At the r2SCAN level, neutral Cu in an interstitial position in CsBeBr₃ (R3m) (relative to the pure elements, supercell of 35 atoms) (remark: doubtful: it includes the strain energy of another functional's geometry) shows a defect formation energy of 2.73 eV.